DFT results

* NaCaSeCl (No. 160): WC (remark: doubtful) hole effective mass (harmonic mean over directions) 0.910 m0
* Al2BP3 (No. 119): AM05 hole effective mass (harmonic mean over directions) 0.336 m0